According to HSE06, MnTe₈Ti (P422, No. 89) (remark: doubtful) has a spin polarisation near the Fermi level of 39.06 %. According to r2SCAN, LaDyCu2Si2 (P-3m1) has a spin polarisation near the Fermi level of -79.49 % and a largest spin moment on one atom of 4.618 μB.